First-principles data

With optB88-vdW//rev-vdW-DF2, we obtain for SiH3SiH2/Ru(0001) with 2.5 acac nm⁻² preadsorbed (1.59 nm² cell, acac: acetylacetonate) (remark: the same calculation in rev-vdW-DF2 missed its lab check on clean surfaces; an adsorbate has partly split; an adsorbed state may be short-lived; the clean surface's cell may differ in width) a ΔΔE_ads vs. clean surface (positive = weaker binding) of 0.77 eV.

With r2SCAN+rVV10//rev-vdW-DF2, we obtain for CH3/Rh(111) with 1.3 acac nm⁻² preadsorbed (1.57 nm² cell, acac: acetylacetonate) (remark: the same calculation in rev-vdW-DF2 missed its lab check on clean surfaces; the slab's lower magnetic state isn't used; the clean surface's cell may differ in width) a ΔΔE_ads vs. clean surface (positive = weaker binding) of 0.08 eV.

With rev-vdW-DF2, we obtain for MoI adsorbed on Mo(110) precovered with 6.2 O per nm² (1.12 nm² cell) (remark: this method missed its lab check on clean surfaces; an adsorbed state may be short-lived) a ΔΔE_ads vs. clean surface (positive = weaker binding) of 1.19 eV.